Formula  Space group  System  Method  Remark  Formation energy [eV per atom]
Cs₂TeCl₄Br₂  I4/mmm, tetragonal  -  HSE06 hybrid DFT  -  -1.31
CsMnNiCl₆  P312, trigonal  -  DFT (PBEsol)  -  -1.13
RbNaPb₂Bi₂  P3m1, trigonal  -  r²SCAN+SOC  -  -0.32
NbCo₃NiAg  Cm, monoclinic  Cm-ordered, unlike-pair fraction 33%  MACE-MPA-0 (machine-learned potential)  -  -0.02
Mo4CoGaS8  F-43m  -  BEEF-vdW  doubtful: it includes the strain energy of another functional's geometry  -0.70
Hg2SiSe4  I-42m  -  r²SCAN+D4  -  -0.36
TiTa₂VC₃  R3m, rhombohedral  -  optB88-vdW  doubtful: it includes the strain energy of another functional's geometry  -0.70
AgAu3Al4O8  R-3m  -  DFT (PBEsol)  -  -1.97
NiZnSi₆N₆  Fm-3m, cubic  -  vdW-DF2  doubtful: it includes the strain energy of another functional's geometry  0.86
Cu₂N₂C₂SO  Pm, monoclinic  -  HSE06+D3(BJ)  doubtful: it includes the strain energy of another functional's geometry  -0.01
YSc₂Ga₂N₅  R3m, rhombohedral  -  WC  doubtful: it includes the strain energy of another functional's geometry  -1.20
FePtNi₃  Cmcm, orthorhombic  -  DFT (PBEsol)  -  -0.11